Calculated properties

Compound	System	Functional	IP [eV]	lab value
(110)-oriented gallium(III) arsenide surface	22.0 Å thin film	SCAN	5.07	ionisation energy 5.5 eV (zinc blende, single crystal, (110) face, cleaved in UHV)